Simulation summary

GGA-PBEsol gives KLiPdCl6 (P312) a min. optical phonon freq. at Γ (imag. as negative) of 37.58 cm^-1.
GGA-PBEsol predicts that As2 Ba2 Pt1 (C2/m) has a min. optical phonon freq. at Γ (imag. as negative) of 39.98 cm^-1.
PET-OMat-S (machine-learned potential) gives Co3PdNi2 (P-6m2) a min. optical phonon freq. at Γ (imag. as negative) of 68.35 cm^-1.
PET-OMat-S (machine-learned potential) gives Ti3MoRu2 (P4/mmm) a min. optical phonon freq. at Γ (imag. as negative) of 94.57 cm^-1.
MEAM (force field) predicts that Cu7 Pd2 (P3̄1m) has a min. optical phonon freq. at Γ (imag. as negative) of 97.11 cm^-1.
GGA-PBEsol predicts that Ga1 Ni2 P1 (P2₁/c) has a min. optical phonon freq. at Γ (imag. as negative) of 106.1 cm^-1.
rVV10 gives TaSn2S4Se2 (Cm) a min. optical phonon freq. at Γ (imag. as negative) of 23.08 cm^-1.
SevenNet-l3i5 (machine-learned potential) predicts that Co3 Fe1 (P3̄m1) has a min. optical phonon freq. at Γ (imag. as negative) of 60.87 cm^-1.
Stillinger-Weber (force field) gives ordered Cd₀.₈Hg₀.₂S₀.₆Te₀.₄ (Cm) a min. optical phonon freq. at Γ (imag. as negative) of 51.65 cm^-1.
PET-OMat-S (machine-learned potential) predicts that Pd3CuZn (Cmcm) has a min. optical phonon freq. at Γ (imag. as negative) of 85.26 cm^-1.
GGA-PBEsol predicts that In5AsSb4 (I-4) has a min. optical phonon freq. at Γ (imag. as negative) of 47.36 cm^-1.
SevenNet-0 (machine-learned potential) gives La2 Ni1 Sb1 (Pnma) a min. optical phonon freq. at Γ (imag. as negative) of 34.46 cm^-1.
PET-OMAD-S+D3(BJ) (machine-learned potential) gives Ni1 O3 Sr1 (P6₃mc) a min. optical phonon freq. at Γ (imag. as negative) of 68.64 cm^-1.
GGA-PBEsol gives RbBaHgBi (F-43m) a min. optical phonon freq. at Γ (imag. as negative) of 34.89 cm^-1 and a birefringence Δn (ne − no) of 0.000.
GGA-PBEsol predicts that Au6 Sc1 Zr2 (C2/m) has a min. optical phonon freq. at Γ (imag. as negative) of 33.32 cm^-1.
DFT-LDA gives Fe2 Te1 (P3̄m1) a min. optical phonon freq. at Γ (imag. as negative) of 83.63 cm^-1.
PET-MAD-S 1.6 (machine-learned potential) gives Cu2InAlS4 (I-42m) a min. optical phonon freq. at Γ (imag. as negative) of 69.50 cm^-1.
PET-OMat-S (machine-learned potential) gives Ni1 Zn3 Zr1 (P2₁/m) a min. optical phonon freq. at Γ (imag. as negative) of 72.77 cm^-1.
PET-OMAD-S (machine-learned potential) predicts that Bi2 Hg1 Sn1 (Fm3̄m) has a min. optical phonon freq. at Γ (imag. as negative) of 52.81 cm^-1.
MACE-MPA-0 (machine-learned potential) predicts that Mg1 P2 Zn2 (P3̄m1) has a min. optical phonon freq. at Γ (imag. as negative) of 94.49 cm^-1.
SevenNet-l3i5 (machine-learned potential) gives Co1 Fe1 Pt1 (P6̄m2) a min. optical phonon freq. at Γ (imag. as negative) of 54.29 cm^-1.
GGA-PBEsol gives ordered Mg₀.₂Hg₀.₆Zn₀.₂Te (R3m) a min. optical phonon freq. at Γ (imag. as negative) of 16.91 cm^-1.
GGA-PBEsol predicts that Mn1 P2 Ti6 (P6̄2m) has a min. optical phonon freq. at Γ (imag. as negative) of 98.63 cm^-1.
GGA-PBEsol predicts that Co1 Si1 Zr1 (P4/nmm) has a min. optical phonon freq. at Γ (imag. as negative) of 145.7 cm^-1.